Calculated properties

r²SCAN on HSE06 geometries run on C-type yttrium oxide, missing yttrium atom complexed with a nitrogen substitutional on oxygen (v(Y)–N(O)), charge +1, spin 1/2, on the Y site with 6 O at a mean 2.28 Å, about C1 symmetry, nucleus: Y with 6 O at 2.22 to 2.43 Å, 3.62 Å from the atom with the most spin (remark: the isotropic part lacks core polarization) finished: isotropic ⁸⁹Y hyperfine coupling a = 1.59 MHz, axial ⁸⁹Y hyperfine coupling b (A∥ = a + 2b) = -0.08 MHz